DFT results

## single Sr atom on freestanding monolayer 1H-MoS2 with an O_S substitutional defect in the upper face, at the first-order saddle point of the penetration path
r2SCAN+rVV10 results
shortest Sr-S distance: 2.57 Å
deformation energy of the sheet: 8.14 eV